{"compound": "Ru₂Y₂La", "space_group": "P4/mbm", "method": "r²SCAN", "ΔEf [eV atom⁻¹]": -0.21}
{"compound": "MnEuOSe", "space_group": "Cmc2₁", "method": "r²SCAN", "ΔEf [eV atom⁻¹]": -2.10}
{"compound": "PuKRb₂O₅", "space_group": "Immm", "method": "r2SCAN+U", "ΔEf [eV atom⁻¹]": -2.21}
{"compound": "Na3Tl2TaSe6", "space_group": "C2/m", "method": "r2SCAN+rVV10", "ΔEf [eV atom⁻¹]": -0.88}
{"compound": "TiTa2Mo3", "space_group": "P4/mmm", "method": "r²SCAN", "ΔEf [eV atom⁻¹]": -0.12}
{"compound": "RbFrS₂", "space_group": "Imm2", "method": "r2SCAN+rVV10", "ΔEf [eV atom⁻¹]": -1.06}
{"compound": "BaTeF₆", "space_group": "P2₁/c", "method": "r²SCAN", "ΔEf [eV atom⁻¹]": -3.02}
{"compound": "Pd₆LaCa", "space_group": "P-6m2", "method": "r²SCAN", "ΔEf [eV atom⁻¹]": -0.64}
{"compound": "Fe₆HfSi₆", "space_group": "P6/mmm", "method": "r²SCAN", "ΔEf [eV atom⁻¹]": -0.37}
{"compound": "In₃Pd₂Ba₂", "space_group": "C2/m", "method": "r²SCAN", "ΔEf [eV atom⁻¹]": -0.65}
{"compound": "Ni₂Co", "space_group": "Pm", "method": "r²SCAN", "ΔEf [eV atom⁻¹]": 0.02}
{"compound": "hcp Pt", "space_group": "P6₃/mmc", "method": "r²SCAN", "ΔEf [eV atom⁻¹]": 0.06}
{"compound": "Ca2Ru2Ga", "space_group": "Immm", "method": "r²SCAN", "ΔEf [eV atom⁻¹]": -0.23}
{"compound": "Fe₃CaSi₄O₁₂", "space_group": "C2", "method": "r2SCAN+U", "ΔEf [eV atom⁻¹]": -2.70}
{"compound": "Ni₂YB₂", "space_group": "C2/c", "method": "r²SCAN", "ΔEf [eV atom⁻¹]": -0.59}
{"compound": "Al₅ZnAg₆", "space_group": "C2/m", "method": "r²SCAN", "ΔEf [eV atom⁻¹]": -0.01}
{"compound": "In₉Sr₅", "space_group": "R-3m", "method": "r²SCAN", "ΔEf [eV atom⁻¹]": -0.53}
{"compound": "ScAl2Si2", "space_group": "P-3m1", "method": "r²SCAN", "ΔEf [eV atom⁻¹]": -0.32}
{"compound": "Y₃Sb₂Se", "space_group": "Immm", "method": "r2SCAN+rVV10", "ΔEf [eV atom⁻¹]": -1.64}
{"compound": "RuI3Cl", "space_group": "Cmcm", "method": "r2SCAN+rVV10", "ΔEf [eV atom⁻¹]": -0.27}
{"compound": "MnRh3Ga4", "space_group": "P4/mmm", "method": "r²SCAN", "ΔEf [eV atom⁻¹]": -0.58}
{"compound": "EuCuC₂O₆", "space_group": "C2/c", "method": "r²SCAN", "ΔEf [eV atom⁻¹]": -1.83}
{"compound": "MnAgTlCl₄", "space_group": "P2₁/m", "method": "r2SCAN+U+rVV10", "ΔEf [eV atom⁻¹]": -1.16}
{"compound": "Mg₁₄CuCaO₁₆", "space_group": "Pmmm", "method": "r²SCAN", "ΔEf [eV atom⁻¹]": -2.80}
{"compound": "C₁₂H₁₄N₄O₄", "space_group": "P-1", "method": "r2SCAN+rVV10", "ΔEf [eV atom⁻¹]": -0.10}
{"compound": "C₁₄H₁₂O₈Zn₂", "space_group": "I4₁/a", "method": "r2SCAN+rVV10", "ΔEf [eV atom⁻¹]": -0.59}
{"compound": "Sr3ZnGe3", "space_group": "C2/m", "method": "r²SCAN", "ΔEf [eV atom⁻¹]": -0.63}
{"compound": "Ga₃FeTa₂", "space_group": "P6₃/mmc", "method": "r²SCAN", "ΔEf [eV atom⁻¹]": -0.26}
{"compound": "ZrAuKTe₂Se", "space_group": "P2₁/m", "method": "r2SCAN+rVV10", "ΔEf [eV atom⁻¹]": -1.01}
{"compound": "Al₃RhY₂LaSi₂", "space_group": "Amm2", "method": "r²SCAN", "ΔEf [eV atom⁻¹]": -0.85}
{"compound": "Rh₅TiZr₆", "space_group": "Immm", "method": "r²SCAN", "ΔEf [eV atom⁻¹]": -0.67}
{"compound": "BaPt5Si12", "space_group": "C2/m", "method": "r²SCAN", "ΔEf [eV atom⁻¹]": -0.51}